DFT results

formula & symmetry & case & theory & result \\
\hline
MgGeP2 & R3m & - & r²SCAN & ΔE$_{f}$ -0.2 eV/atom \\
tetragonal AgAuGa$_{2}$S$_{4}$ & I$\bar{4}$ & (1,1) superlattice & GGA-PBEsol & average volume per atom 21 Å³/atom \\